Computed values

The reaction C4H9S* → C4H9* + S* at a full inhibitor layer of butanethiol (bound by BuSH → C4H9S* + ½ H2; 6.1 per nm²) on clean Cu(111) surface (1.48 nm² cell) was studied in r2SCAN+rVV10, where its S–C separation at the saddle point for the bond that breaks equals 2.62 Å and its lower limit on the imaginary-mode wavenumber at the TS equals 161 1/cm.
Within r2SCAN+rVV10//rev-vdW-DF2, HCOO adsorbed on Ru(0001) precovered with 0.6 cymene per nm² (1.59 nm² cell, cymene: p-cymene) (remark: the same calculation in rev-vdW-DF2 missed its lab check on clean surfaces; the clean surface's cell may differ in width) is found to have a change in adsorption energy relative to the clean surface (positive = weaker binding) of -0.02 eV.
Within r2SCAN + T-matrix and Boltzmann transport, an Au atom occupying a Si lattice site (AuSi) in 4H-silicon carbide (P6$_3$mc, hexagonal) (4H polytype, hexagonal (h) Si site, charge -1, 2 unpaired electrons, no free-carrier scattering, 1e20 defects/cm³, averaged over directions) (remark: this method missed its lab check on dopants that give free carriers; leaves out scattering by the defect's spin or reorientation; the force constants are rough; sensitive to a small gap between the defect's levels) is found to have a lattice thermal conductivity at 300 K with defect scattering from the mass difference only of 137 W/(m K).
Within transition-state theory on optB88-vdW//r2SCAN+rVV10, bis(ethylcyclopentadienyl)ruthenium adsorbed on a full inhibitor layer of pivalic acid (bound by tBuCOOH + OH* → C5H9O2* + H2O; 0.7 per nm²) on methylated amorphous SiO$_2$ as a model for SiOCH, with 2.8 Si–CH$_3$ nm⁻² and 1.4 OH nm⁻² (1.45 nm² cell, gas at 10 Pa) (remark: not checked against measurements; one patch of a glass that a learned potential made; the slab may have a lower form; with estimated vibrations) is found to have a log10(equilibrium coverage) of the molecularly adsorbed species at 250 °C, as a fraction of sites and with reactions neglected of -5.6.